First-principles data

Calculations on a zero-bias MIM junction of FE Hf0.5Zr0.5O2(001) (Pca2_1) with W(110) on both sides (8 cation planes thick, ordered alloy, bcc W strained to fit the film, abrupt single-domain model, polarization counted from cubic fluorite, with 1/2 N added for each outermost cation at its top interface, polarized toward the top interface) with LDA on r²SCAN+rVV10 geometries (remark: not checked against measurements; includes any change in the interface's reconstruction) yield an energy change from the stoichiometric interface (relative to N2 at 0 K, uncorrected) of -2.50 eV per N added.

With harmonic transition-state theory on rev-vdW-DF2, we obtain for the reaction CHCHCHCHCCCHCH* → CHCHCCCHCH* + C2H2* on Si-terminated IrSi(011) (axes b < a < c) (remark: this method missed its lab check on barriers) a log10 of the forward rate constant in s⁻¹ (200 °C) of 0.2, a log10 of the forward rate constant in s⁻¹ (300 °C) of 2.5, a log10 of the forward rate constant in s⁻¹ (400 °C) of 4.2 and a log10 of the backward rate constant in s⁻¹ (300 °C, per site at unit coverages) of 1.0.

Calculations on a Ga atom (bonded to 5 O at 1.82 to 1.99 Å) in amorphous 1:2:1 indium-gallium-zinc oxide (defect-free, quenched sample 1) with DFT-r2SCAN (remark: such values missed their lab check; a learned potential made the glass) yield a quadrupole coupling C_Q of ⁷¹Ga of -15.4 MHz and a field-gradient asymmetry η of 0.69.

Calculations on one CO molecule in Si44N62H26 model of a-SiN:H with 20% hydrogen content (at one cell's bottleneck, in a ring of 6 Si and 6 N atoms, centred 0.84 Å from the nearest atom of the undisturbed glass, closest contact C to H 1.89 Å) with rev-vdW-DF2 on r²SCAN+rVV10 geometries (remark: not checked against measurements; the glass is a bond-switching model; for the intact gas, which may also react with the glass) yield a barrier to permeation (highest point of the easiest path through the glass, relative to the free gas) of 3.41 eV and a barrier to diffusion (highest point of the easiest path through the glass, relative to the lowest site) of 3.82 eV.

Calculations on the reaction C2H2* + O* → CHC* + OH* on the Ru(10-11) surface with rev-vdW-DF2 (remark: this method missed its lab check) yield an activation barrier from the separately adsorbed reactants of 1.31 eV.

With DFT-HSE06, we obtain for an interstitial H atom (H_i) in baddeleyite-type hafnium oxide (charge 0, spin 1/2, about C1 symmetry, nucleus: O with 3 Hf at 2.05 to 2.14 Å and 1 H at 2.18 Å, 2.18 Å from the atom with the most spin) (remark: this charge is never the stable one) an isotropic ¹⁷O hyperfine coupling a of -17.2 MHz, an axial ¹⁷O hyperfine coupling b (A∥ = a + 2b) of -4.81 MHz, a quadrupole coupling eQVzz/h of ¹⁷O of -0.69 MHz, a field-gradient asymmetry η of 0.29, a net spin on the atom (in its Voronoi cell) of 0.027 electrons and a net s spin on the atom (in its PAW sphere) of 0.002 electrons.

With r²SCAN+rVV10, we obtain for HCOOH adsorption on clean Ia-3 Y2O3(111) (coverage 0.52 per nm², intact) (remark: at best metastable, as a reacted form is lower in r2SCAN+rVV10) a deformation energy of the surface of 0.71 eV, a deformation energy of the adsorbate of 2.44 eV, an interaction energy of the deformed adsorbate and surface of -4.79 eV, a nonlocal dispersion term of the adsorption energy of -0.21 eV, a zero-point energy change on adsorption of 0.05 eV and a highest harmonic wavenumber of the adsorbate of 3815 cm-1.

Calculations on a substitutional W impurity at the Cd site (W_Cd) in zinc-blende cadmium sulfide with DD-RSH-CAM (remark: spin-orbit coupling matters here, and is left out; less sure for a partly filled d or f shell) yield a transition level above valence band (+2/+1) of 2.07 eV and a transition level below conduction band (+2/+1) of 0.61 eV.

With DFT-HSE06, we obtain for an interstitial Ir atom (Ir_i) in wurtzite gallium nitride (in its lowest form at each charge) (remark: not checked against measurements) a transition level above the valence band top at a hydrostatic volume change of -1.5% (+1/0) of 2.289 eV, a transition level above the valence band top at a hydrostatic volume change of +1.5% (+1/0) of 2.255 eV, a transition level above the valence band top at -2% biaxial strain in the (001) plane (+1/0) of 2.385 eV, a transition level above the valence band top at +2% biaxial strain in the (001) plane (+1/0) of 2.018 eV, a transition level above the valence band top at -1% strain under uniaxial stress along [100] in the most favourable orientation (+1/0) of 2.196 eV and a transition level above the valence band top at +1% strain under uniaxial stress along [100] in the most favourable orientation (+1/0) of 2.179 eV.

With r²SCAN-D4/SMD//B3LYP-D4, we obtain for the aqueous cleavage of the Si-O bond of Si(OSiH3)2(CH3)-OSiH3 (a cluster model of a low-k organosilicate) by NH3 (3 further explicit waters, etchant at 1 mol/L, associative path) (remark: this method missed its lab check) a Gibbs energy barrier at 25 °C (largest rise from the reactants or any minimum reached first) of 129.1 kJ/mol and a log10 of the Eyring rate per bond in s⁻¹ (25 °C, 1 mol/L of etchant) of -9.8.

Calculations on an N atom (bonded to 2 C and Zr, and to Al of the surface; one of 3 alike) of intact adsorbed Zr(NMe2)4 on clean α-Al2O3(0001) surface (coverage 0.73 per nm²) with r²SCAN on r²SCAN+rVV10 geometries yield a Bader charge of N (ground state) of -1.42 e, a Bader charge of N (with the core hole, counting its charge) of -1.29 e, an adsorbate's gain of Bader electrons with the core hole (which overstates the charge transfer) of 0.15 and a range of the initial-state N 1s shifts over the like atoms (highest less lowest) of 0.08 eV.

With r²SCAN+rVV10//rev-vdW-DF2, we obtain for the reaction Ti(CH3CH(CH3)O)* → Ti(CH3C(CH3)O)* + H* on N/Ti-terminated TiN(100) (remark: the same calculation in rev-vdW-DF2 missed its lab check; the barrier may be too low, as DFT didn't follow the whole path; the top lies below the separated reactants or products) an activation barrier from the adsorbed reactant of 0.75 eV.